* [1-100](11-25) STGB of hcp Ti: PBEsol (remark: not checked against measurements; a lower structure may exist; the work of separation may be too high; may not be converged; may depend on the cell's size; the boundary is a wide layer) work of separation 4.12 J/m²
* bare TiO2 rutile (110) surface, C atom (in C2H6N; bonded to 3 H and N; one of 2 alike) of the adsorbed product of the step Hf(NMe2)4 → Hf(NMe2)3* + NMe2*, coverage 0.87 per nm²: r²SCAN ΔSCF on r²SCAN+rVV10 geometries (remark: not checked against measurements; the product may have lower forms) core-level C 1s binding-energy shift (relative to C bonded to 3 H and N in gaseous Hf(NMe2)4) 0.24 eV, initial-state part of the C 1s shift (relative to C bonded to 3 H and N in gaseous Hf(NMe2)4) 1.60 eV, final-state (screening) part of the C 1s shift (relative to C bonded to 3 H and N in gaseous Hf(NMe2)4) -1.36 eV